Formula	Symmetry	System	Method	Remark	Result
ZrSiO₄	I4₁/amd	O-site N (N_O), net spin 0 μB at charge +5 and 1 μB at charge +4, in a metastable form at charge +4	HISS	it has rearranged away from the named sites; the same atoms are lower as another defect; an unsure charge correction; one vibration describes it poorly; such values missed their lab check	electron–phonon coupling strength (Huang–Rhys factor) in charge state +5, from the geometry of charge state +4 55; ħω_eff, charge state q = +5, along the +5/+4 configuration coordinate 69 meV; electron–phonon coupling strength (Huang–Rhys factor) in charge state +4, from the geometry of charge state +5 8.1; ħω_eff, charge state q = +4, along the +5/+4 configuration coordinate 63 meV; emission linewidth at 0 K for electron capture by the +5 charge state 0.41 eV
bixbyite In₂O₃	-	defect pair of O-site N and a H interstitial defect (N_O–Hᵢ), net spin 0 μB at charge +2 and 1 μB at charge +1, in a metastable form at charge +2	DFT-HSE06	one charge is never the lowest (negative U); a lower electronic state was found; one vibration describes it poorly; from an extrapolated curve; such values missed their lab check	electron–phonon coupling strength (Huang–Rhys factor) in charge state +1, from the geometry of charge state +2 89
α-quartz SiO₂	-	Si-site Ag (Ag_Si), net spin 0 μB at charge -1 and 1 μB at charge -2	HISS	a lower electronic state was found; one vibration describes it poorly; such values missed their lab check	electron–phonon coupling strength (Huang–Rhys factor) in charge state -1, from the geometry of charge state -2 73; ħω_eff, charge state q = -1, along the -1/-2 configuration coordinate 15 meV; electron–phonon coupling strength (Huang–Rhys factor) in charge state -2, from the geometry of charge state -1 88; ħω_eff, charge state q = -2, along the -1/-2 configuration coordinate 17 meV; emission linewidth at 0 K for electron capture by the -1 charge state 0.50 eV; emission FWHM at 0 K for hole capture in charge state -2 0.51 eV